Q: What does r2SCAN shifted to the HSE06 gap give for VNpSrO<sub>6</sub> (P312, #149)?
A: The n(0) is 2.20, the high-frequency dielectric constant is 4.83, the refractive index n (λ = 589 nm) is 2.37, the Δn(λ → ∞) is 0.384, the Δn(589 nm) is 0.555 and the direct optical absorption onset E<sub>onset</sub> at 1 μm⁻¹ is 2.46 eV.

Task: estimate the r²SCAN result for RhRuCaP<sub>2</sub> (I-4m2, #119).
Answer: 450 nm reflectance 42 %, 550 nm reflectance 51 %, 633 nm reflectance 49 % and 650 nm reflectance 50 %